Calculated properties

Q: What does strained cells' levels (r2SCAN, without spin-orbit coupling) give for In4Se3S in P63mc?
A: The electrons' deformation potential is 3.7 eV.

Task: estimate the strained cells' levels (r2SCAN, without spin-orbit coupling) result for W3Te4Se2 in C2/c (temperature: 900, bands: hse06, carriers: electrons, doping: 19).
Answer: electrons' deformation potential 1.8 eV

Q: What does strained cells' levels (r2SCAN, without spin-orbit coupling) give for rock-salt LaP in #225 (temperature: 900, bands: hse06, carriers: electrons, doping: 19)?
A: The electrons' deformation potential is 5.3 eV.

Task: estimate the strained cells' levels (r2SCAN, without spin-orbit coupling) result for cubic Ba4ZnGa12Ge4P6 in #217 (temperature: 600, bands: hse06, carriers: electrons, doping: 19).
Answer: electrons' deformation potential 1.1 eV

Q: What does strained cells' levels (r2SCAN, without spin-orbit coupling) give for orthorhombic Sn2TeSe in #26 (temperature: 600, bands: hse06, carriers: electrons, doping: 19)?
A: The electrons' deformation potential is 4.1 eV.

Q: What does strained cells' levels (r2SCAN, without spin-orbit coupling) give for rhombohedral KLaSn3Te5 in #160 (temperature: 600, bands: hse06, carriers: electrons, doping: 19)?
A: The electrons' deformation potential is 3.2 eV.

Q: What does strained cells' levels (r2SCAN, without spin-orbit coupling) give for CuAu2TaTe4 in P-42m (temperature: 600, bands: hse06, carriers: electrons, doping: 19)?
A: The electrons' deformation potential is 1.6 eV.

Q: What does strained cells' levels (r2SCAN, without spin-orbit coupling) give for tetragonal BaGe2As2 in #105 (temperature: 300, bands: hse06, carriers: electrons, doping: 19)?
A: The electrons' deformation potential is 0.8 eV.

Q: What does strained cells' levels (r2SCAN, without spin-orbit coupling) give for orthorhombic Hf2ZrN4 in #63?
A: The electrons' deformation potential is 5.3 eV.

Task: estimate the strained cells' levels (r2SCAN, without spin-orbit coupling) result for rhombohedral MgAs2Te4 in #166 (temperature: 300, bands: hse06, carriers: electrons, doping: 19).
Answer: electrons' deformation potential 1.8 eV

Task: estimate the strained cells' levels (r2SCAN, without spin-orbit coupling) result for SnGeTe2 in Cm (temperature: 900, bands: hse06, carriers: electrons, doping: 19).
Answer: electrons' deformation potential 3.8 eV

Task: estimate the strained cells' levels (r2SCAN, without spin-orbit coupling) result for orthorhombic TlTaS3 in #62 (temperature: 600, bands: hse06, carriers: electrons, doping: 19).
Answer: electrons' deformation potential 1.9 eV

Q: What does strained cells' levels (r2SCAN, without spin-orbit coupling) give for tetragonal Zn2GeSiAs4 in #82 (temperature: 300, bands: hse06, carriers: electrons, doping: 19)?
A: The electrons' deformation potential is 4.7 eV.

Q: What does strained cells' levels (r2SCAN, without spin-orbit coupling) give for Ge2Si2IBr in P3m1 (temperature: 300, bands: hse06, carriers: electrons, doping: 19)?
A: The electrons' deformation potential is 7.1 eV.

Q: What does strained cells' levels (r2SCAN, without spin-orbit coupling) give for rhombohedral Li2SrZr2N4 in #166 (temperature: 300, bands: hse06, carriers: electrons, doping: 19)?
A: The electrons' deformation potential is 4.0 eV.

Task: estimate the strained cells' levels (r2SCAN, without spin-orbit coupling) result for cubic Cd3ZnSe4 in #215.
Answer: electrons' deformation potential 4.6 eV

Q: What does strained cells' levels (r2SCAN, without spin-orbit coupling) give for monoclinic Sn4Te3Se in #6 (temperature: 900, bands: hse06, carriers: electrons, doping: 19)?
A: The electrons' deformation potential is 5.0 eV.

Task: estimate the strained cells' levels (r2SCAN, without spin-orbit coupling) result for tetragonal Ag2GaAlTe4 in #121 (temperature: 600, bands: hse06, carriers: electrons, doping: 19).
Answer: electrons' deformation potential 5.0 eV

Task: estimate the strained cells' levels (r2SCAN, without spin-orbit coupling) result for rhombohedral MgPo in #166 (temperature: 900, bands: hse06, carriers: electrons, doping: 19).
Answer: electrons' deformation potential 3.2 eV

Q: What does strained cells' levels (r2SCAN, without spin-orbit coupling) give for KNaAl2Sb8 in P21/m?
A: The electrons' deformation potential is 3.5 eV.

Task: estimate the strained cells' levels (r2SCAN, without spin-orbit coupling) result for tetragonal MgGa2SnAs4 in #121.
Answer: electrons' deformation potential 6.0 eV

Q: What does strained cells' levels (r2SCAN, without spin-orbit coupling) give for monoclinic Ba2YAg5S6 in #12?
A: The electrons' deformation potential is 0.8 eV.

Task: estimate the strained cells' levels (r2SCAN, without spin-orbit coupling) result for cubic MgTe in #225 (temperature: 900, bands: hse06, carriers: electrons, doping: 19).
Answer: electrons' deformation potential 2.4 eV

Q: What does strained cells' levels (r2SCAN, without spin-orbit coupling) give for monoclinic Cu2GeS3?
A: The electrons' deformation potential is 6.3 eV.

Q: What does strained cells' levels (r2SCAN, without spin-orbit coupling) give for cubic Au3AsS3 in #215?
A: The electrons' deformation potential is 0.9 eV.

Q: What does strained cells' levels (r2SCAN, without spin-orbit coupling) give for monoclinic Cu2SiTe3 in #9 (temperature: 900, bands: hse06, carriers: electrons, doping: 19)?
A: The electrons' deformation potential is 4.5 eV.

Task: estimate the strained cells' levels (r2SCAN, without spin-orbit coupling) result for monoclinic HgTe6 in #5.
Answer: electrons' deformation potential 2.2 eV

Task: estimate the strained cells' levels (r2SCAN, without spin-orbit coupling) result for KInSb3P in Pnma (temperature: 300, bands: hse06, carriers: electrons, doping: 19).
Answer: electrons' deformation potential 3.2 eV